[harmonic transition-state theory on r²SCAN+rVV10//rev-vdW-DF2] the reaction Al(N(CH3)2)3* + TiI4* → Al(N(CH3)2)3I* + TiI3* on Al-terminated γ-TiAl(110) (remark: the same calculation in rev-vdW-DF2 missed its lab check on barriers; the energy of spin polarization is rev-vdW-DF2's; an adsorbed state has a lower form, perhaps behind a barrier; the program warned about an electronic state; close to its periodic image, so may depend on the cell's size; a lower minimum lies just before the saddle; the slab's lower magnetic state isn't used): common logarithm of the rate constant of the forward reaction in s⁻¹ per site, at 200 °C and unit coverages = 13.0, common logarithm of the rate constant of the forward reaction in s⁻¹ per site, at 300 °C and unit coverages = 13.1, common logarithm of the rate constant of the forward reaction in s⁻¹ per site, at 400 °C and unit coverages = 13.1
[harmonic transition-state theory on optB88-vdW//rev-vdW-DF2] ZnCl + H → Zn + HCl (all species adsorbed on Cu(111)) (remark: the same calculation in rev-vdW-DF2 missed its lab check on barriers): common logarithm of the rate constant of the forward reaction in s⁻¹ per site, at 200 °C and unit coverages = -1.1, common logarithm of the rate constant of the forward reaction in s⁻¹ per site, at 300 °C and unit coverages = 1.5, common logarithm of the rate constant of the forward reaction in s⁻¹ per site, at 400 °C and unit coverages = 3.3, log10 of the reverse rate constant in s⁻¹ at 300 °C, per site at unit coverages = 10.8